W2Ru3Al3 (space group P-6m2), on the lattice of W2Ru3Ir3
functional: PBEsol
resistivity from phonons at 300 K (in the basal plane): 63.76 μΩ cm
resistivity from phonons at 300 K (along c): 19.52 μΩ cm
electron-phonon coupling constant λ: 0.686
electrons' mean free path at 300 K: 3.766 nm

Sc5Al2N7 (space group R-3m, #166)
functional: PBEsol
calculated smallest direct gap: 1.202 eV

ordered GaP0.4As0.6 (space group C2, #5)
functional: PBEsol
volume: 21.6 Å³/atom

ordered Zn0.25Cd0.25Hg0.5Se0.25S0.5Te0.25 (space group Pm, #6)
functional: PET-OMat-S (machine-learned potential)
volume: 28.2 Å³/atom

CuInSiSe4 (space group I-4, #82), at the lattice parameters of CuGaSiSe4
functional: PBEsol
calculated smallest direct gap: 1.143 eV

Ca2FeO3 (space group Immm)
functional: HSE06
remark: doubtful
volume: 13.0 Å³/atom

MgZn2Cl6 (space group C2/m)
functional: r2SCAN+D3(BJ)
mean distance from the Zn site to its 6 nearest neighbours: 2.459 Å

Cu3MoN4 (space group Pmn21, #31)
functional: r²SCAN
volume: 11.2 Å³/atom

ordered Ti0.5Hf0.5Si (space group Pmc21, #26)
functional: PBEsol
volume: 15.7 Å³/atom

Sr2CuN2 (space group I4/mmm, #139)
functional: PET-MAD-S 1.6 (machine-learned potential)
volume: 18.2 Å³/atom

MoCo3 (space group P63/mmc, #194), at the lattice parameters of MoRh3
functional: HSE06
remark: doubtful
lowest optical phonon at the zone centre (negative if imaginary): -587.6 cm⁻¹

L12 Pt3In (space group Pm-3m), +0.75% uniaxial strain along [111]
functional: PBEsol
density of states within about 0.2 eV of the Fermi level: 0.757 states/eV per atom
mean Fermi velocity: 3.929 10⁵ m/s
energy relative to the unstrained cell: 0.700 meV/atom
uniaxial stress, positive in tension: 1.859 GPa

CsK2Br3 (space group Immm), at 4 GPa
functional: r²SCAN
volume: 33.8 Å³/atom

Y2CrN (space group C2/m, #12)
functional: PBEsol+DMFT
largest lasting moment of a d shell in the paramagnet: 4.734 μB
largest instantaneous moment of a d shell: 4.767 μB

Mg2NiN2 (space group C2/m, #12), biaxially strained by +3% in the (001) plane, cell otherwise fixed
functional: MS-B86bl
density of states within about 0.2 eV of the Fermi level: 0.135 states/eV per atom

Cd3Hg2S4Te (space group Imm2), +3% biaxial strain in the (100) plane
functional: r²SCAN
energy relative to the unstrained cell: 12.27 meV/atom
mean in-plane stress, positive in tension: 2.377 GPa